Computed values

r2SCAN+rVV10 run on ZrSiO₄ with an amorphous structure, one triplet O2 molecule, at one cell's bottleneck, in a ring of 2 Zr, 3 Si and 5 O atoms, centred 1.89 Å from the nearest atom of the undisturbed glass, closest contact O to O 2.21 Å (remark: not checked against measurements; a learned potential made the glass; the search can miss sites where the gas takes an electron or reacts) finished: E_a for permeation (highest transition state on the easiest route through the glass vs. the free gas) = 2.05 eV, energy barrier for diffusion along the easiest path through the glass (highest point minus lowest-energy site) = 1.91 eV, ZPE-corrected minus uncorrected permeation barrier = 0.05 eV
PBE0-D3(BJ) on r2SCAN+rVV10 geometries run on La₂Si₂O₇ with an amorphous structure, one Ar atom, at one cell's bottleneck, in a ring of 2 La, 4 Si and 6 O atoms, centred 1.58 Å from the nearest atom of the undisturbed glass, closest contact Ar to Si 2.64 Å (remark: not checked against measurements; a learned potential made the glass; bonds of the glass change; one of the path's saddles is unconfirmed, so the barrier may be too low) finished: E_a for permeation (highest transition state on the easiest route through the glass vs. the free gas) = 3.02 eV, energy barrier for diffusion along the easiest path through the glass (highest point minus lowest-energy site) = 2.83 eV